With DFT (r2SCAN), we obtain for the Sc-Pt-In compound ScPt₂In (Cmcm) a plasma frequency ωp of 4.92 eV, an rms Fermi velocity ⟨v_F²⟩^(1/2) of 6.34 ×10⁵ m/s, a ρ·λ of 13.5 ×10⁻¹⁶ Ω m², a minimum plasma energy ħω_p of 4.02 eV, a maximum plasma frequency of 5.92 eV and a product of resistivity and electron mean free path along the most favourable axis of 9.16 ×10⁻¹⁶ Ω m². With DFT (r2SCAN), we obtain for Pd₇SnSb₂As₂ (I4/mmm) a plasma frequency ωp of 4.32 eV, an rms Fermi velocity ⟨v_F²⟩^(1/2) of 7.25 ×10⁵ m/s, a ρ·λ of 20.5 ×10⁻¹⁶ Ω m², a minimum plasma energy ħω_p of 1.15 eV, a maximum plasma frequency of 5.23 eV and a product of resistivity and electron mean free path along the most favourable axis of 14.2 ×10⁻¹⁶ Ω m².